[LDA] Fe-Co compound Fe3Co4, film with its surfaces parallel to the (001) planes, t_film ≈ 10 Å, surface ∥ parent {100}_cubic, outermost Co → Mn: vacuum work function = 4.05 eV
[r²SCAN+SOC] La-Cu-In compound LaCuIn2 (Cmcm), (001) slab, 10.9 Å thick: calculated electronic band gap = 0.00 eV
[r²SCAN] Sc-Ag-Ga compound ScAgGa (P-6m2): unit-cell parameter a = 4.461 angstrom, unit-cell parameter c = 3.207 angstrom
[r²SCAN] barium vanadium nitride Ba2VN3 (Cmcm), carbon replacing nitrogen (C_N) (6-fold site), 1-in-18 replacement: substitution energy = 3.15 eV
[GGA-PBEsol] Pd-Pt-Au-Zn compound PdPtAuZn (I4/mmm): volume per atom = 14.8 Å3/atom
[LDA] cadmium magnesium zinc oxide CdMgZn3O5 (P1): calculated electronic band gap = 0.92 eV
[MACE-MPA-0 (machine-learned potential)] magnesium cadmium zinc selenide Mg2CdZnSe4 (I-42m), sulfur replacing selenium (S_Se), 1-in-16 replacement: substitution energy = -0.15 eV
[HSEsol] Sc2MnRh3 (Cmmm), (010) surface, 6.6 Å film: calculated electronic band gap = 0.00 eV
[r²SCAN] Ti-Rh-Co compound TiRhCo4 (F-43m), neutral cobalt vacancy (V_Co), simulation box of 24 atoms (remark: doubtful): density of electronic states g(E) within roughly 0.4 eV on either side of the Fermi level = 0.940 states/eV per atom, spin polarisation in the vicinity of the Fermi level = -55.78 %, M_tot per cell = 25 μ_B, maximum local spin moment = 1.845 μ_B
[TM] V-Ru-Fe compound V5RuFe4 (P4/mmm): net magnetic moment μ = 0.37 μB/atom
[PET-OMat-S (machine-learned potential)] copper indium gallium selenide Cu2InGaSe4 (I-42m), germanium replacing gallium (Ge_Ga), 1-in-4 replacement: substitution energy = 1.30 eV
[TM] RhCu7 (Fm-3m), neutral Cu-on-Rh antisite, 32-atom cell: density of electronic states g(E) within roughly 0.4 eV on either side of the Fermi level = 0.404 states/eV per atom